Calculated properties

* C15H13N3 in P-1, triclinic: HSE calculated min. direct gap 3.87 eV, calculated E_g (with SOC) 3.86 eV
* Cr2NiRh9 in P4/mmm: r²SCAN partial DOS of Cr 3d states at E_F per eV and Cr atom 0.73, partial DOS of Ni 3d states at E_F per eV and Ni atom 0.87, partial DOS of Rh 4d states at E_F per eV and Rh atom 0.85